First-principles data

We ran r²SCAN on r²SCAN+rVV10 geometries on the adsorbed product of the step Ru(dmbd)(CO)3 → Ru(dmbd)(CO)2* + CO (dmbd = 2,3-dimethylbutadiene) on hydroxylated monoclinic HfO2 (-111) facet with 2.3 terminal OH and 2.3 μ-OH groups per nm² (θ = 0.76 nm⁻²) (remark: the product may have lower forms) and found that its change in vacuum level on adsorption (after minus before) is -0.22 eV.